* Si(100)-(2×1), with one H on each dimer atom, one impact of a neutral 15 eV Ar atom, incident along the normal, aimed at a point 0.1 Å from the middle of the widest gap between the top atoms, on a line that passes 1.91 Å from Si 1.2 Å below the top and 0.15 Å from Si 2.5 Å below the top, slab at 0 K: r2SCAN molecular dynamics (remark: one trajectory, not a mean) kinetic energy of the atoms that stay (at the run's end, after 554 fs) 4.00 eV, gain in potential energy (at the run's end, after 554 fs) 6.00 eV, energy carried off by the damping that stands for the surrounding solid (at the run's end, after 554 fs) 4.43 eV
* H(ads) on Ir(211) precovered with acac (C5H7O2) at 2.2 ligands/nm², 1.82 nm² cell, acac: acetylacetonate: RPBE//rev-vdW-DF2 (remark: the same calculation in rev-vdW-DF2 missed its lab check on clean surfaces) formation energy (against H2(g)) -0.30 eV
* TiB2 (titanium diboride) (space group P6/mmm), La_Ti center: RPBE on r2SCAN geometries (remark: not checked against measurements; may not be converged with the cell's size) solution energy (against bulk La and bulk Ti) 6.88 eV
* gaseous Cr(C8H12BN)(CO)3 (C8H12BN has SMILES C1=CB2CCCCN2C=C1), from the P21/c polymorph, 4 formula units per primitive cell: rev-vdW-DF2 dipole moment 6.41 D, lowest harmonic wavenumber 37 cm-1, mean Cr-C bond length 2.042 Å, mean Cr-B bond length 2.359 Å, mean Cr-N bond length 2.196 Å
* amorphous In-Ga-O with In:Ga = 1:2, Ga atom (bonded to 4 O at 1.84 to 1.88 Å), non-defective cell, melt-quench realization 6: r2SCAN with semicore states (remark: such values missed their lab check; a learned potential made the glass) quadrupole coupling C_Q of ⁷¹Ga -20.0 MHz
* β-Si3N4(0001) with 6.0 NH2 and 6.0 NH per nm², etch step (*N)2(*NH)SiF + HF(g) → (*N)2SiF2···*NH2 (HF adding across the Si-N back bond (to *NH); biaxially strained by +4%), 1.62 nm² cell: transition-state theory on HSE06-D3(BJ)//r2SCAN+rVV10 with a CCSD(T) cluster correction (remark: r2SCAN+rVV10 missed its lab check on barriers; a higher saddle may lie on the way) log10 of the rate constant of crossing the barrier in s⁻¹ (from the adsorbed state, 25 °C) -13.7, log10 of the rate constant of crossing the barrier in s⁻¹ (from the adsorbed state, 250 °C) -2.5, log10 of the rate constant of crossing the barrier in s⁻¹ (from the adsorbed state, 600 °C) 3.4
* a-Ga2O3, O atom (bonded to 3 Ga at 1.81 to 2.00 Å), non-defective cell, melt-quench realization 5: LAK on r2SCAN geometries (remark: such values missed their lab check; a learned potential made the glass) quadrupole coupling C_Q of ¹⁷O 4.93 MHz
* InAs (F-43m) with Hf replacing 3.12% of the In atoms (5.6×10²⁰ cm⁻³), neutral dopants in a periodic supercell, lattice constants fixed at the undoped r2SCAN+rVV10 values, without SOC: LAK on r2SCAN geometries (remark: the same calculation in HSE06 missed its lab check; the band is ill-defined, so it's taken as rigid; the sampled k-points may miss some valleys; dopant states pin the Fermi level, so the carrier count is an estimate) Fermi level above the valence band edge 1.664 eV, rise of the absorption edge 1.129 eV
* GaAs (gallium arsenide), (Si_Ga–H_i) defect complex, charge +1, spin 1/2, about C3v symmetry, nucleus: Ga with 4 As at 2.43 to 2.45 Å, 2.43 Å from the atom with the most spin, mean of 3 alike: HSE06 hybrid DFT (remark: this charge is never the stable one; the isotropic part lacks core polarization) principal ⁶⁹Ga hyperfine value (smallest in size) -39.5 MHz, principal ⁶⁹Ga hyperfine value (middle in size) -39.9 MHz, principal ⁶⁹Ga hyperfine value (largest in size) -43.9 MHz
* the reaction Al(CH3)2* + RhCl(CO)2* → Al(CH3)2Cl* + Rh(CO)2* on Rh(211): harmonic transition-state theory on optB88-vdW//rev-vdW-DF2 (remark: the same calculation in rev-vdW-DF2 missed its lab check on barriers; further bonds break past the saddle) log10 of the forward rate constant in s⁻¹ (200 °C, per site at unit coverages) 10.4, log10 of the forward rate constant in s⁻¹ (300 °C, per site at unit coverages) 10.7, log10 of the forward rate constant in s⁻¹ (400 °C, per site at unit coverages) 10.9, log10 of the backward rate constant in s⁻¹ (300 °C, per site at unit coverages) 9.1
* NaCl-type AlN with 16.7% Ca and 16.7% Ge substitution on the cation sublattice, 0 GPa, Al32Ca8Ge8N48 quasirandom supercell, single configuration: DFT (PBEsol) (remark: not checked against measurements) lattice constant a 4.226 Å
* AlN (wurtzite), Ca content 8.33% and Zr content 8.33% of cation sites, (0001) film, equibiaxial strain -2%, one SQS realization (Al40Ca4Zr4N48), lowest unconstrained path found for polarization switching in 48 f.u.: r2SCAN meta-GGA (remark: not checked against measurements) switching barrier 76.3 meV per formula unit